compound, space group, case, method, remark, result
Ti₃Cu₅Al₂, "P4/mmm, #123", -, DFT-r2SCAN, doubtful, density of states within about 0.2 eV of the Fermi level 0.910 states/eV per atom
Ru₄IrCo, "P3m1, #156", -1.6% uniaxial strain along [11-20], DFT-r2SCAN, -, density of states within about 0.2 eV of the Fermi level 0.851 states/eV per atom; spin polarisation near the Fermi level 0.90 %; largest spin moment on one atom 1.829 μB
Au₃Cu, "I4/mmm, #139", -, LAK, -, density of states within about 0.2 eV of the Fermi level 0.258 states/eV per atom; mean Fermi velocity 12.30 10⁵ m/s
AgCo₄Ni₃, "P3m1, #156", -1.5% biaxial strain in the (0001) plane, BEEF-vdW, -, "density of states within about 0.2 eV of the Fermi level 1.092 states/eV per atom; spin polarisation near the Fermi level -71.27 %; largest spin moment on one atom 1.731 μB; energy relative to the unstrained cell 6.865 meV/atom; mean in-plane stress, positive in tension -6.248 GPa"
V₇Ge, "I4/mmm, #139", -, DFT-PBEsol, -, density of states within about 0.2 eV of the Fermi level 1.372 states/eV per atom
PtAg, "Pm-3m, #221", -, DFT (LDA), -, density of states within about 0.2 eV of the Fermi level 1.245 states/eV per atom; mean Fermi velocity 3.126 10⁵ m/s
TaNi4Al5, P4/mmm, -, DFT-PBEsol, -, density of states within about 0.2 eV of the Fermi level 0.398 states/eV per atom; shear modulus (Hill average) 84.39 GPa; Young's modulus (Hill average) 217.6 GPa; elastic constant C11 248.8 GPa; elastic constant C12 131.9 GPa; elastic constant C13 141.0 GPa
Ta₃Mo₅, "Imm2, #44", at 8 GPa, r²SCAN+rVV10, -, density of states within about 0.2 eV of the Fermi level 0.454 states/eV per atom
Zr2STe3, Pm, on the lattice of Ti2STe3, DFT-HSE06, -, density of states within about 0.2 eV of the Fermi level 0.192 states/eV per atom
NaSr₃Pd, "I4mm, #107", -, DFT-PBEsol, -, density of states within about 0.2 eV of the Fermi level 0.810 states/eV per atom; shear modulus (Hill average) 8.77 GPa; Young's modulus (Hill average) 22.05 GPa; elastic constant C11 38.78 GPa; elastic constant C12 10.09 GPa; elastic constant C13 7.55 GPa
TiAu6Sn, C2/m, -, optB88-vdW, -, density of states within about 0.2 eV of the Fermi level 0.503 states/eV per atom
Cd₂WNbN₄, "P-6m2, #187", -, WC, -, density of states within about 0.2 eV of the Fermi level 0.358 states/eV per atom
VMn₂Ge, "P4/mmm, #123", on the lattice of VMn2Si, DFT (LDA), -, density of states within about 0.2 eV of the Fermi level 0.890 states/eV per atom; mean Fermi velocity 2.368 10⁵ m/s; spin polarisation near the Fermi level -33.36 %; largest spin moment on one atom 0.405 μB
NbSi₂O₆, "P-31m, #162", "+1.5% uniaxial strain along [0001], other dimensions held", r²SCAN+rVV10, -, density of states within about 0.2 eV of the Fermi level 0.658 states/eV per atom
V₃Cr₃Ge₂, "R32, #155", +1.6% biaxial strain in the (0001) plane, DFT-r2SCAN, -, "density of states within about 0.2 eV of the Fermi level 0.494 states/eV per atom; energy relative to the unstrained cell 7.798 meV/atom; mean in-plane stress, positive in tension 6.246 GPa"
Y₂Fe₃RuGe₄, "C222, #21", -, vdW-DF-C09, -, density of states within about 0.2 eV of the Fermi level 0.909 states/eV per atom; spin polarisation near the Fermi level -41.06 %; largest spin moment on one atom 0.908 μB
MgIrLi₂, "I4/mmm, #139", -, SG4, "doubtful: the k-mesh, or the interpolation on it, may be too coarse", density of states within about 0.2 eV of the Fermi level 0.482 states/eV per atom; mean Fermi velocity 4.425 10⁵ m/s
In2AgAu3Sn3, P3m1, -, r²SCAN+rVV10, doubtful, density of states within about 0.2 eV of the Fermi level 0.279 states/eV per atom
Ni₅TlAs, "P4/mmm, #123", -, v2-sregTM, -, density of states within about 0.2 eV of the Fermi level 0.249 states/eV per atom
CoNi₂Pd₂Cu₃, "P4mm, #99", -, DFT-r2SCAN, -, density of states within about 0.2 eV of the Fermi level 0.544 states/eV per atom; spin polarisation near the Fermi level -40.69 %; largest spin moment on one atom 2.161 μB
Ta₉Cu, "Cmmm, #65", at 3 GPa, BLYP, -, density of states within about 0.2 eV of the Fermi level 1.196 states/eV per atom
WTe₃, "Cmcm, #63", -, rVV10, -, density of states within about 0.2 eV of the Fermi level 0.445 states/eV per atom; shear modulus (Hill average) 25.00 GPa; Young's modulus (Hill average) 63.15 GPa; Poisson's ratio (Hill average) 0.263
ZrRuCo₄, "F-43m, #216", -, BEEF-vdW, -, density of states within about 0.2 eV of the Fermi level 1.076 states/eV per atom; spin polarisation near the Fermi level -61.89 %; largest spin moment on one atom 1.482 μB
In₂Pb₇, "P-31m, #162", on the lattice of In2Sn7, DFT-PBEsol, -, density of states within about 0.2 eV of the Fermi level 0.393 states/eV per atom